DFT results

With DFT-r2SCAN, we obtain for L12 Ni3Ge (constrained to the Ni3Si lattice) (remark: doubtful: the average over energy may be far from the value at the Fermi level itself, and can even change the other way) an electronic DOS in a window of about ±0.2 eV centered on the Fermi energy of 0.531 states/eV per atom and a Fermi-surface average of v_F of 1.625 10⁵ m/s.
With DFT-PBEsol, we obtain for PtCu3 [Pm-3m] (at 6 GPa) (remark: doubtful) an electronic DOS in a window of about ±0.2 eV centered on the Fermi energy of 0.475 states/eV per atom and a Fermi-surface average of v_F of 5.092 10⁵ m/s.
Calculations on α-NiS [P63/mmc] (-0.8% uniaxial strain along [1-100]) with DFT-r2SCAN yield an electronic DOS in a window of about ±0.2 eV centered on the Fermi energy of 0.641 states/eV per atom, an orientationally averaged unscreened plasma frequency of 4.489 eV, a product of resistivity and electron mean free path, averaged over directions of 10.98 10⁻¹⁶ Ω m², an E(ε) − E(0) of 0.164 meV per atom and a σ_uniaxial (tensile > 0) of -0.555 GPa.
With DFT-PBEsol, we obtain for cubic LiMgPtSn [F-43m] an electronic DOS in a window of about ±0.2 eV centered on the Fermi energy of 0.270 states/eV per atom, a Fermi-surface average of v_F of 9.738 10⁵ m/s, a shear modulus (VRH average) of 45.67 GPa, a Hill-averaged Young's modulus of 118.5 GPa, a second-order elastic constant C11 of 125.7 GPa and a second-order elastic constant C12 of 83.79 GPa.
Calculations on tetragonal Zr2Mo2CN [I-4m2] (constrained to the Ti2Mo2CN lattice) with DFT-r2SCAN yield an electronic DOS in a window of about ±0.2 eV centered on the Fermi energy of 0.606 states/eV per atom, an orientationally averaged unscreened plasma frequency of 3.520 eV, a free-carrier plasma energy in the ab plane of 3.841 eV, a Drude plasma energy ħω_p along the c axis of 2.768 eV, a product of resistivity and electron mean free path, averaged over directions of 13.69 10⁻¹⁶ Ω m² and an in-plane ρλ product of 12.08 10⁻¹⁶ Ω m².
With DFT-PBE, we obtain for Ti2InN MAX phase an electronic DOS in a window of about ±0.2 eV centered on the Fermi energy of 0.568 states/eV per atom.
Calculations on tetragonal YRu2Si2 [I4/mmm] with LAK yield an electronic DOS in a window of about ±0.2 eV centered on the Fermi energy of 0.461 states/eV per atom.
Calculations on trigonal Cu2Al3 [P-3m1] ((0001) biaxial strain, ε = +1%) with DFT-r2SCAN yield an electronic DOS in a window of about ±0.2 eV centered on the Fermi energy of 0.220 states/eV per atom, an E(ε) − E(0) of 2.607 meV per atom and an average in-plane normal stress (+ tensile, − compressive) of 2.756 GPa.
With r²SCAN+D3(BJ)-ATM, we obtain for trigonal HfTiCN [P3m1] (constrained to the HfMoCN lattice) an electronic DOS in a window of about ±0.2 eV centered on the Fermi energy of 0.558 states/eV per atom and a Fermi-surface average of v_F of 3.249 10⁵ m/s.
Calculations on hexagonal KCuP [P6_3/mmc] with DFT-PBEsol yield an electronic DOS in a window of about ±0.2 eV centered on the Fermi energy of 0.632 states/eV per atom.
Calculations on cubic zirconium monocarbide with revPBE yield an electronic DOS in a window of about ±0.2 eV centered on the Fermi energy of 0.151 states/eV per atom and a Fermi-surface average of v_F of 5.647 10⁵ m/s.
With rev-vdW-DF2, we obtain for orthorhombic VAlB [Cmcm] (constrained to the MoAlB lattice) an electronic DOS in a window of about ±0.2 eV centered on the Fermi energy of 0.600 states/eV per atom.
With PBE+rVV10L, we obtain for orthorhombic ordered Ga0.5Al0.5Sb [C222] an electronic DOS in a window of about ±0.2 eV centered on the Fermi energy of 0.378 states/eV per atom and a Fermi-surface average of v_F of 10.18 10⁵ m/s.
With PW91, we obtain for C54 titanium disilicide an electronic DOS in a window of about ±0.2 eV centered on the Fermi energy of 0.364 states/eV per atom.
Calculations on fcc copper with DFT-PBEsol yield an electronic DOS in a window of about ±0.2 eV centered on the Fermi energy of 0.296 states/eV per atom, a Fermi-surface average of v_F of 10.97 10⁵ m/s, a shear modulus (VRH average) of 59.17 GPa, a Hill-averaged Young's modulus of 158.7 GPa, a second-order elastic constant C11 of 206.3 GPa and a second-order elastic constant C12 of 145.9 GPa. As measured, Cu (Fm-3m) has a shear modulus of 45 GPa (fcc), a Young's modulus of 120 GPa (fcc), a C11 of 168.4 GPa (cubic, single crystal, 298 K) and a C12 of 121.4 GPa (cubic, single crystal, 298 K).
With DFT-r2SCAN, we obtain for tetragonal RhPtCuAl3 [P4mm] an electronic DOS in a window of about ±0.2 eV centered on the Fermi energy of 0.338 states/eV per atom.